compound & symmetry & case & theory & density of states N(E) averaged over approximately EF ± 0.4 eV [states/eV per atom] & strain energy [meV per atom] & uniaxial stress (+ tensile, − compressive) [GPa] \\
\hline
triclinic CuWO4 & P-1 & +3% uniaxial strain along [001] & SOGGA & 0.356 & 1.841 & 2.074 \\